Crystal & Symmetry & System & Method & Remark & Result \\
\hline
sapphire (aluminum oxide) & - & defect pair of Si replacing Al and Hf replacing Al, charge -1, spin 1/2, about C3 symmetry, nucleus: Al with 6 O at 1.78 to 1.99 Å, 3.0 Å from the atom with the most spin, mean of 3 alike & r2SCAN on HSE06 geometries & this charge is never the stable one; the isotropic part lacks core polarization & ²⁷Al isotropic hyperfine coupling constant 9.99 MHz; axial part b of the aluminum-27 hyperfine interaction (A∥ = A_iso + 2b) 0.68 MHz \\
a-InGaO (In:Ga = 1:5) & - & O atom (neighbours Ga at 1.84 Å (which has 4 O), Ga at 1.89 Å (4 O), In at 2.10 Å (6 O)), defect-free, quenched sample 2, 1 eV broadening, energy scale calibrated to ZnO's measured peak & r2SCAN with half a core hole & such values missed their lab check; a learned potential made the glass & oxygen K-edge XAS onset (0.25 Mb cross-section threshold) 532.63 eV; center of mass of the O K-edge XAS spectrum between 528 and 548 eV 539.23 eV; photon energy of the 1st of 3 absorption maxima at the oxygen K edge 534.9 eV; energy of the 2nd of 3 maxima in the oxygen K-edge X-ray absorption spectrum 538.1 eV; O K-edge XAS peak energy E_peak (3rd of 3) 545.7 eV \\
bare Co(0001) substrate & - & ordered monolayer of the phosphonic acid C12H11O3P (R-PO(OH)2 → RPO3H* + ½ H2, R = biphenyl-4-yl), 3.81 molecules per nm², 2 per cell & optB88-vdW on rev-vdW-DF2 geometries & not checked against measurements; noisy by about 0.05 eV & work function of the surface without the monolayer 5.23 eV \\
the reaction Ni(dmap)2* → Ni(CH3N(CH3)CH2C(CH3)O)(dmap)* + H* on Al/Ni-terminated NiAl(110) precovered with 1.2 dmap per nm² & - & 1.64 nm² cell, dmap: 1-dimethylamino-2-propoxide & rev-vdW-DF2 & the layer has a lower arrangement that the search missed; the search may have missed a lower arrangement of the layer & dTS(C-H), breaking bond 2.44 Å; imaginary frequency of the transition state (magnitude, rigid slab) 206 cm-1; net adsorbate charge at the transition state from Bader analysis -1.31 e; ZPE correction to the forward barrier -0.23 eV \\
amorphous SiO2 on amorphous InGaZnO4 & - & O atom (bonded to 2 Si at 1.62 Å with an angle of 123°; 4.8 Å from the defect's centre; 5.7 Å into the amorphous SiO2 from the interface) at an O vacancy (charge 0; 3.2 Å into the amorphous SiO2 from the interface) in a stack & HSE06 ΔSCF & atoms' shifts narrowly missed their lab check; one small model of the interface & EB(O 1s, with defect) − EB(O 1s, same atom without defect) -0.03 eV \\
initially bare amorphous HfO2, then modified (O replaced by 2 F: 5.0 per nm²) & - & recoil ejection of HfF5 from the surface, kick along the outward normal to the group HfF5 as a whole with ligands that it shared with its neighbours, which has 1 Hf-F and 4 F-Hf bonds to the surface and whose Hf lies 1.87 Å below the highest atom, 1.19 nm² cell at 0 K, one trajectory after a recoil of 13.05 eV & r2SCAN molecular dynamics & a learned potential made the glass & Ek of HfF5 normal to the surface (t = 158.9 fs) 4.87 eV; Ek of HfF5 normal to the surface (t = 187.05 fs) 4.62 eV; Ek of HfF5 normal to the surface (t = 214.05 fs) 4.45 eV \\
the reaction Co(Me-amd)2* → Co(CH3NC(CH3)NCH2)(Me-amd)* + H* on Co/Si-terminated CoSi2(110) & - & Me-amd: N,N'-dimethylacetamidinate & harmonic transition-state theory on rev-vdW-DF2 & this method missed its lab check on barriers & log10(k1/s⁻¹), forward step, T = 200 °C 3.7; log10(k1/s⁻¹), forward step, T = 300 °C 5.3; log10(k1/s⁻¹), forward step, T = 400 °C 6.5; log10 of the reverse rate coefficient in s⁻¹ per surface site at 300 °C, for unit coverages of the reacting species 1.6; log10 of the reactive uptake coefficient per gas-surface collision at T = 300 °C 0.0 \\
shorted ZrN/Hf0.5Zr0.5O2/ZrN ferroelectric capacitor (Pca21 film, all layers (001)-oriented) & - & 8 cation planes thick, ordered alloy, rock-salt ZrN strained to fit the film, abrupt single-domain model, polarization counted from cubic fluorite, at the interface that the polarization points toward & r2SCAN+rVV10 & not checked against measurements & d(outermost film cations–first electrode plane) 2.54 Å; buckling Δz of the first electrode plane 0.40 Å; total Bader charge in the interface-side half of the electrode slab -0.03 e/nm²; mean Bader charge q_Bader of the film's outermost O -1.37 e; max. height of film O above the film's terminating cation layer 0.53 Å \\
amorphous In-Ga-Zn-O (In:Ga:Zn = 2:1:3) & - & Ga atom (bonded to 5 O; to 4 O without the defect; 2.87 Å from the defect) at interstitial H (charge +1; as a hydroxyl; nearest metals Zn at 2.6 Å, Ga at 2.8 Å, In at 2.8 Å, In at 2.8 Å and Ga at 2.9 Å) & r²SCAN & such values missed their lab check; a learned potential made the glass; includes a lasting rearrangement of the glass & NQCC C_Q for Ga-71 21.2 MHz; η (EFG) 0.41 \\
α-quartz silicon dioxide & - & defect pair of Hf replacing Si and Hf replacing Si, in its lowest form at each charge & HSE06 & the supercell may bias an open shell's anisotropy; depends on the cell's size; not checked against measurements & ΔE^f (q = +1, EF = Ev, hydrostatic, ΔV/V0 = -1.5%) 60 meV; ΔE^f (q = +1, EF = Ev, hydrostatic, ΔV/V0 = +1.5%) -48 meV; ΔE_form (-2% biaxial strain, (001) plane, q = +1, EF at VBM) 167 meV; ΔE_form (+2% biaxial strain, (001) plane, q = +1, EF at VBM) -112 meV; ΔE_form (-1% strain, uniaxial stress ∥ [100], q = +1, EF at VBM, most stable orientation) -2 meV; ΔE_form (+1% strain, uniaxial stress ∥ [100], q = +1, EF at VBM, most stable orientation) -47 meV \\
the gas-phase reaction RhCl3 → RhCl2 + Cl & - & - & CCSD(T)//PBE0-D3(BJ) & not checked against measurements; a ground state's spin is unsure; the program warned about an electronic state & enthalpy of reaction at 298 K 201.4 kJ/mol \\
substitutional N on an O site near the amorphous Al2O3/amorphous InGaZn4O7 interface & - & 6.4 Å into the amorphous InGaZn4O7 from interface 1 & TASK & one site in one model; a metastable level in HSE06; the glass itself may hold the carrier; includes a wider rearrangement of the stack; the same calculation in HSE06 missed its lab check & thermodynamic charge-state transition energy (+3/+2) measured from the valence band top of amorphous InGaZn4O7 0.65 eV \\
reactant-side complex (gas-phase ligand exchange, SiF2(CH3)2 + Al(CH3)3 → SiF(CH3)3 + Al(CH3)2F) & - & singlet & ωB97M-V//ωB97X-D3(BJ) & not checked against measurements & 298 K enthalpy referenced to the isolated reactants -41.8 kJ/mol \\
cubic indium(III) phosphide & F-43m & Sn_In substitutional defect at a 90° Shockley partial with P core, Burgers vector 1/6⟨112⟩, line along ⟨110⟩, glide plane (111), core structure: glide set, with the double-period reconstruction, one defect per 16.7 Å of line & HSE06 on r2SCAN geometries & the same calculation in r2SCAN missed its lab check in Si; includes the potential of a charged line, which depends on the cell & defect–dislocation binding energy at EF = EV + 0.55 eV, positive for attraction -0.01 eV; defect–dislocation binding energy at EF = EV + 1.35 eV, positive for attraction 0.68 eV \\
amorphous Al2O3 between Mo(110) electrodes with 6.2 more O per nm² & - & O atom (bonded to 3 Al at 1.76 to 1.83 Å; 2.5 Å from the defect's centre; 3.3 Å into the amorphous Al2O3 from the electrode's outer plane) at an O vacancy (3.7 Å into the amorphous Al2O3 from the electrode's outer plane) in a stack & r2SCAN ΔSCF & atoms' shifts narrowly missed their lab check; one small model of the interface; the stack has a lower, rebuilt form; the shift's zero is unsure by a few tenths of an eV & ΔBE(O 1s) vs. the defect-free a-Al2O3 average at 3–5.5 Å from the metal 0.16 eV \\
amorphous In-Ga-Zn-O (In:Ga:Zn = 3:2:1) & - & O atom (bonded to 3 In; 2.95 Å from the defect) at an O vacancy with one H 2.8 Å away (charge -1; as H on metal; the missing O was bonded to 4 In; the metals nearest to the vacant site are In at 1.7 Å, In at 2.0 Å, In at 2.2 Å, In at 2.4 Å and Ga at 3.4 Å) & r²SCAN & such values missed their lab check; a learned potential made the glass; it may ionize in a larger cell; metals trap two of the electrons, and in HSE06 such forms are almost never as stable as charge +1 & NQCC C_Q for ¹⁷O 5.88 MHz; η (EFG) 0.50 \\
CH3CH2OH* → CH3CH2O* + H* on Ru(0001) precovered with 1.3 dmpd nm⁻² & - & 1.59 nm² cell, dmpd: 2,4-dimethylpentadienyl & optB88-vdW//rev-vdW-DF2 & not checked against measurements & energy change of the surface reaction, each species adsorbed on its own -0.63 eV \\
a-InZnO (In:Zn = 1:3) & - & Zn atom (bonded to 3 O; to 4 O without the defect; 1.68 Å from the defect) at an O vacancy with one H 2.1 Å away (charge -1; as H on metal; the missing O was bonded to 2 In and 2 Zn; the metals nearest to the vacant site are Zn at 1.7 Å, In at 2.0 Å, Zn at 2.3 Å, In at 2.6 Å and Zn at 2.6 Å) & r²SCAN & not checked against measurements; a learned potential made the glass; it may ionize in a larger cell; metals trap two of the electrons, and in HSE06 such forms are almost never as stable as charge +1; without the cell's charged background, about 0.2 eV higher per unit of positive charge; with the core hole its sign may differ & initial-state contribution to the Zn 1s binding energy shift from the average over Zn atoms in the defect-free film 0.76 eV; initial-state Zn 1s core-level binding energy shift relative to the same atom in the defect-free structure 0.74 eV \\
cubic diamond (carbon) & - & defect pair of an interstitial H atom and a Mg substitutional, in its lowest form at each charge & r²SCAN & - & minimum principal component of the elastic dipole tensor, charge state -1, Fermi level at the valence band maximum (positive for expansion) 25.0 eV; P2 (principal elastic dipole components ordered P1 ≤ P2 ≤ P3, positive = expansive), q = -1, EF = E_VBM 42.3 eV; largest elastic dipole eigenvalue at charge -1, Fermi energy at the valence-band maximum (positive if the lattice expands) 44.8 eV \\
rutile stannic oxide & P42/mnm & W replacing Sn, charge +1, spin 1/2, about D2h symmetry, nucleus: O with 3 Sn at 2.06 to 2.08 Å, 3.8 Å from the atom with the most spin, mean of 4 alike & HSE06 & sensitive to the k-mesh & p contribution to the site's PAW-sphere spin magnetisation 0.006 electrons \\
amorphous Ga2O3 & - & Ga atom (bonded to 4 O; 3.69 Å from the defect) at interstitial H (charge +1; as a hydroxyl; nearest metals Ga at 2.5 Å, Ga at 2.5 Å, Ga at 2.8 Å, Ga at 2.9 Å and Ga at 3.2 Å) & LAK on r2SCAN geometries & such values missed their lab check; a learned potential made the glass; includes a lasting rearrangement of the glass & NQCC C_Q for Ga-71 18.8 MHz \\
amorphous In-Ga-Zn-O (In:Ga:Zn = 2:1:2) & - & Ga atom (neighbours O at 1.79, 1.82, 1.84 and 1.90 Å; nearest metal In at 2.83 Å; 2.52 Å from the defect) at an O vacancy (charge +2; the missing O was bonded to 2 In, 1 Ga and 1 Zn; nearest metals Zn at 2.0 Å, Ga at 2.5 Å, In at 2.6 Å, In at 2.7 Å and Ga at 2.8 Å) & HSE06 ΔSCF on r2SCAN geometries & not checked against measurements; a learned potential made the glass; without the cell's charged background, about 0.2 eV higher per unit of positive charge & Ga 2p binding energy relative to the average for gallium in the defect-free film 0.27 eV \\
CHCHCHCCH_ad → CHCHCCH_ad + CH_ad step on the NiSi(010) slab & - & - & non-spin-polarized r2SCAN+rVV10//rev-vdW-DF2 in VASP & the same calculation in rev-vdW-DF2 missed its lab check; these minima needn't be the lowest & forward reaction barrier relative to the local minimum directly before the TS 0.771 eV; reverse activation barrier from the local minimum immediately after the transition state 0.835 eV \\
clean anatase TiO2(001) with 10.9 O/nm² exchanged for S & - & 1.28 nm² cell & rev-vdW-DF2//r2SCAN+rVV10 & a rebuilt layer, which a real surface needn't reach; the starting surface has a lower form & vacuum-level shift ΔE_vac from the unmodified surface, with the slab-interior potential as reference 1.14 eV \\
polar Pca2₁ HfO2 containing La on 6.25% of cation sites together with compensating O-site vacancies on 1.56% of O sites & - & clamped to the polar phase's (111) plane at -2% biaxial strain, in its own lowest orientation, one quasi-random Hf30La2O63 cell & r2SCAN+rVV10 & - & cell volume per cation 33.17 Å^3; mean in-plane stress (tensile positive) -7.5 GPa \\
4H-silicon carbide & P63mc & interstitial Ru atom, net spin 1 μB at charge -1 and 0 μB at charge -2 & HISS & the carrier changes its orbital on the way; such barriers missed their lab check, and real ones can be far lower & classical electron-capture energy barrier from the crossing of the configuration-coordinate curves, initial charge -1 0.03 eV; activation barrier for capture of an electron at charge -1, Marcus model 0.02 eV; Marcus barrier for hole capture in charge state -2 2.17 eV \\
the reaction Si3H8* → SiH3SiHSiH3* + H* on Si-terminated C54-TiSi2(111) precovered with 5.9 I per nm² & - & 1.36 nm² cell & optB88-vdW//rev-vdW-DF2 & the same calculation in rev-vdW-DF2 missed its lab check on clean surfaces' barriers; the layer has a lower arrangement that the search missed & apparent activation barrier, referenced to the gas-phase reactant 0.62 eV \\
MoN & Pnma & Mg migration by the interstitial mechanism, axes b < c < a & r²SCAN & - & QB(Mg, TS) from Bader charge analysis 1.64 e; magnetic moment of Mg at the transition state 0 Bohr magnetons; relaxation volume at the saddle point 21.4 Å^3; shortest Mg-N interatomic distance at the saddle point 1.89 Å; shortest Mg-Mo interatomic distance at the saddle point 2.25 Å \\
amorphous In-Ga oxide (In:Ga = 1:1) & - & In atom (bonded to 5 O; to 6 O without the defect; 3.99 Å from the defect) at an O vacancy holding one H (charge -1; as H on metal; the missing O was bonded to 1 In and 2 Ga; nearest metals Ga at 1.7 Å, In at 2.0 Å, Ga at 3.0 Å, Ga at 3.5 Å and Ga at 3.5 Å) & r²SCAN & not checked against measurements; a learned potential made the glass; it may ionize in a larger cell; metals trap two of the electrons, and in HSE06 such forms are almost never as stable as charge +1; includes a lasting rearrangement of the glass; without the cell's charged background, about 0.2 eV higher per unit of positive charge; with the core hole its sign may differ & initial-state contribution to the In 1s binding energy shift from the average over In atoms in the defect-free film 0.06 eV; initial-state In 1s core-level binding energy shift relative to the same atom in the defect-free structure -0.16 eV \\
gaseous Ru(allyl)Br & - & name: (allyl)bromoruthenium & binary-encounter-Bethe (BEB) theory on G0W0 levels//ωB97X-D3(BJ) & not checked against measurements & Maxwellian-averaged ionization rate coefficient at an electron temperature of 2 eV 9.7e-16 m³/s; Maxwellian-averaged ionization rate coefficient at an electron temperature of 3 eV 6.4e-15 m³/s; Maxwellian-averaged ionization rate coefficient at an electron temperature of 5 eV 3.5e-14 m³/s; Maxwellian-averaged ionization rate coefficient at an electron temperature of 10 eV 1.5e-13 m³/s \\
zinc-blende GaP & F-43m & Sb on Ga's site, charge 0, atom: P with 3 Ga at 2.32 to 2.36 Å and 1 Sb at 2.63 Å, 2.6 Å from the defect & r2SCAN ΔSCF & such values missed their lab check, which had only other elements; one k-point can split like atoms by about 0.3 eV & P 2p core-level shift relative to the perfect crystal -0.51 eV; initial-state P 2p binding-energy shift with respect to the pristine crystal -0.19 eV; final-state term of the P 2p CLS (referenced to the defect-free bulk) -0.32 eV \\
SiH3SiH2(ads) on Mo3Si(110) with Si termination and a precoverage of 8.9 Si/nm² & - & 1.35 nm² cell & rev-vdW-DF2 & this method missed its lab check on clean surfaces; an adsorbate has partly split & ΔE_ads relative to the clean surface (positive = weaker adsorption) 1.06 eV \\